Si vacancy near the SiO<sub>2</sub>/4H-SiC(11-20) interface, in 4H-SiC at 0.7 Å from interface 1, a (3C, 1O)-coordinated site by HSE06 (remark: one site in one model; a metastable level; this method missed its lab check) -> -2/-3 trap level above the valence band edge of 4H-SiC 3.05 eV, -2/-3 ionization level below the CBM of 4H-SiC 0.09 eV, ε(-2/-3) − E<sub>VBM</sub>, a-SiO<sub>2</sub> 5.45 eV, trap level (-2/-3) below E<sub>C</sub> of a-SiO<sub>2</sub> 2.02 eV